Computed values

When H2 adsorbed on Mo/Si-terminated tetragonal MoSi2(110) is calculated with detailed balance with unit sticking on optB88-vdW//rev-vdW-DF2 (remark: the same calculation in rev-vdW-DF2 missed its lab check on binding energies), the common logarithm of the desorption rate coefficient k$_{des}$ in s⁻¹ at 200 °C is 9.3, the common logarithm of the desorption rate coefficient k$_{des}$ in s⁻¹ at 300 °C is 10.1 and the common logarithm of the desorption rate coefficient k$_{des}$ in s⁻¹ at 400 °C is 10.7. We ran detailed balance with unit sticking on r²SCAN+rVV10//rev-vdW-DF2 on PhEt adsorbed on Mo(111) (PhEt: ethylbenzene) (remark: the same calculation in rev-vdW-DF2 missed its lab check on binding energies) and found that its common logarithm of the desorption rate coefficient k$_{des}$ in s⁻¹ at 200 °C is -7.9, its common logarithm of the desorption rate coefficient k$_{des}$ in s⁻¹ at 300 °C is -3.3 and its common logarithm of the desorption rate coefficient k$_{des}$ in s⁻¹ at 400 °C is -0.1. When SiCl$_{2}$* on Si-terminated NbSi$_{2}$(10$\bar{1}$2) is calculated with detailed balance with unit sticking on RPBE//rev-vdW-DF2 (remark: the same calculation in rev-vdW-DF2 missed its lab check on binding energies), the common logarithm of the desorption rate coefficient k$_{des}$ in s⁻¹ at 200 °C is 2.5, the common logarithm of the desorption rate coefficient k$_{des}$ in s⁻¹ at 300 °C is 4.9 and the common logarithm of the desorption rate coefficient k$_{des}$ in s⁻¹ at 400 °C is 6.5. We ran detailed balance with unit sticking on r²SCAN+rVV10//rev-vdW-DF2 on CO2 adsorbed on Si-terminated ZrSi2(021) (axes c < a < b) (remark: the same calculation in rev-vdW-DF2 missed its lab check on binding energies) and found that its common logarithm of the desorption rate coefficient k$_{des}$ in s⁻¹ at 200 °C is 8.3, its common logarithm of the desorption rate coefficient k$_{des}$ in s⁻¹ at 300 °C is 9.8 and its common logarithm of the desorption rate coefficient k$_{des}$ in s⁻¹ at 400 °C is 10.7.